DFT results

the Sc-Ni-Ir compound Sc₅NiIr₄ (P4/mmm, No. 123) was studied in r2SCAN meta-GGA, where its (ρλ)_max (worst transport axis) equals 21.2 ×10⁻¹⁶ Ω m².
Within r2SCAN meta-GGA, the Ca-Ni-Pt-Zn compound Ca₂NiPtZn (Imm2, No. 44) is found to have a mean atoms-in-molecules (AIM) basin volume for Ca of 14.1 Å³, a mean atoms-in-molecules (AIM) basin volume for Ni of 20.9 Å³, a mean atoms-in-molecules (AIM) basin volume for Pt of 30.2 Å³ and a mean atoms-in-molecules (AIM) basin volume for Zn of 20.1 Å³.
Within r2SCAN meta-GGA, the Mg-Ga compound Mg₅Ga₂ (C2/c, No. 15) is found to have a 4s orbital population per Ga atom (occupied states) of 1.7, a mean energy of the filled gallium 4s states measured from the Fermi level of -6.55 eV, a 4p orbital population per Ga atom (occupied states) of 3.9 and a mean energy of the filled gallium 4p states measured from the Fermi level of -2.44 eV.
Within r2SCAN meta-GGA, the strontium hafnium nitride SrHf₃N₄ (P6₃/mmc, No. 194) is found to have an imaginary dielectric function ε2 (interband only) at 0.5 eV of 11, an imaginary dielectric function ε2 (interband only) at 0.75 eV of 5.7, an imaginary dielectric function ε2 (interband only) at 1 eV of 28, an imaginary dielectric function ε2 (interband only) at 1.25 eV of 16, an imaginary dielectric function ε2 (interband only) at 1.5 eV of 11 and an imaginary dielectric function ε2 (interband only) at 2 eV of 2.0.